DFT results

When an arsenic interstitial in cubic GaAs (μ$_{tot}$(q = 0) = 1 μB, μ$_{tot}$(q = -1) = 0 μB, q = 0 in a metastable atomic configuration) is calculated with DFT-r2SCAN (remark: such barriers missed their lab check, and real ones can be far lower), the classical capture barrier from the configuration-coordinate curves (electron capture at charge 0) is 0.01 eV, the Marcus capture barrier (electron capture at charge 0) is 0.00 eV and the Marcus capture barrier (hole capture at charge -1) is 0.18 eV.